First-principles data

* 2×1 Si(001) surface (clean except at the reaction site), band of the bend of GeH bonded to three Si (2 modes per cell) at the reacting site before the step H* + H* → H2(g) (at the two atoms of one dimer (Si-H and Ge-H)), cell covering 2.4 square nanometres: r2SCAN+rVV10 (remark: not checked against measurements; this method's intensities are noisy on Si and Ge, and weak ones by twofold or more) surface-normal component of the infrared intensity per cell 0.2 km/mol